First-principles data

At the HSEsol level, orthorhombic ZnMgSiO$_{4}$ (space group I2$_{1}$2$_{1}$2$_{1}$, orthorhombic) shows a computed largest energy gap near the Fermi level of 5.223 eV and a computed HOMO-LUMO gap of 5.223 eV. According to r²SCAN, the (100) surface plane of orthorhombic AlY$_{2}$Si$_{2}$ (space group Immm, orthorhombic) (8.1-Å-thick slab) (remark: doubtful: it includes the strain energy of another functional's geometry) has a γ$_{surf}$ of 1.48 J/m^2. At the LDA level, the (010) surface plane of orthorhombic Zn$_{3}$Hg$_{2}$SeTe$_{4}$ (space group Imm2, orthorhombic) (8.7-Å-thick slab) shows an ionization potential (IP) of 5.05 eV. At the r²SCAN level, Mn on the Sc site (MnSc) (site 1 of 3) in orthorhombic InSc$_{5}$N$_{6}$ (space group Cmmm, orthorhombic) (1 out of 10) shows a ΔE$_{sub}$ of 3.84 eV. According to PBE+D3(BJ), a 2D sheet of monoclinic ordered InTe0.25S0.25Se0.5 (space group Cm, monoclinic) (1-layer) has a cleavage energy E$_{cl}$ of 0.30 J/m^2. According to r2SCAN+rVV10, a neutral Y-on-Lu antisite in YLuB4C4 (space group P4/m) (40-atom cell, from the pure elements) (remark: doubtful: it includes the strain energy of another functional's geometry) has a formation energy E$_{f}$ of -0.31 eV. According to rVV10, Fe on the Nb site (FeNb) in orthorhombic MoNbSe$_{4}$ (space group Pmma, orthorhombic) (dopant: Fe, 25%) has a unit-cell parameter a of 12.91 Å, a unit-cell edge length b of 3.396 Å, a c-axis length of 5.920 Å, an average of the 6 shortest interatomic distances from the doping site of 2.491 Å and a per-atom volume change ΔV/V$_{0}$ of -1.952 %. According to r2SCAN+D3(BJ), a 2D sheet of monoclinic ReMoS$_{4}$ (space group C2/m, monoclinic) (2 ML) has an E$_{vac}$ − E$_{F}$ of 4.52 eV.